Calculated properties

We ran HSE06 hybrid DFT on La replacing Hf paired with Si replacing Hf in monoclinic hafnium oxide (charge 0, spin 1/2, about C1 symmetry, nucleus: Hf with 7 O at 2.04 to 2.23 Å, 2.17 Å from the atom with the most spin) (remark: a lower, rearranged state exists) and found that its local spin population from Voronoi analysis is -0.005 electrons, its spin-up minus spin-down p occupation in the atom's PAW sphere is -0.001 electrons and its integrated d spin density inside the atomic PAW sphere is -0.005 electrons.